## Sc₂GeTe in R3̄m, no. 166
r²SCAN results
H₂ uptake by weight in the first reaction step: 0.93 %

## Nb5MoSb2 in I4/mcm
r²SCAN results
H₂ uptake by weight in the first reaction step: 0.61 %

## tetragonal Nb₅Ge₃
r²SCAN results
H₂ uptake by weight in the first reaction step: 0.15 %

## TiGe in Pnma
r²SCAN results
H₂ uptake by weight in the first reaction step: 1.67 %